one K atom on a substrate-free 1H-WS2 single layer with an isolated S vacancy in the upper atomic plane of S, at the site where it settles coming from above by r²SCAN+rVV10 -> QTAIM charge of K 0.88 e, atomic moment of potassium by Hirshfeld analysis 0.01 μ_B, net spin magnetization 1 μ_B, nearest-neighbour K–W distance 3.70 Å
one extra K atom in organosilicate glass (SiCOH) with a 1:1 methyl:Si ratio, net charge +1, mean of per-cell minimum-energy sites by r2SCAN (remark: the glass is a bond-switching model) -> QTAIM charge of K 0.89 e, net spin magnetization 0 μ_B
one K atom on free-standing monolayer 1T-PtSe2 with one Pt vacancy, where it lands from below by r²SCAN+rVV10 -> QTAIM charge of K 0.87 e, atomic moment of potassium by Hirshfeld analysis 0.01 μ_B, net spin magnetization 1 μ_B, nearest-neighbour K–Pt distance 3.37 Å
lone potassium atom on a free-standing one-layer 1H-MoSe2 membrane with a small pore of two neighbouring missing Se columns, at its landing site by r²SCAN+rVV10 -> QTAIM charge of K 0.88 e, atomic moment of potassium by Hirshfeld analysis 0.00 μ_B, net spin magnetization 1 μ_B, nearest-neighbour K–Se distance 3.18 Å, nearest-neighbour K–Mo distance 3.76 Å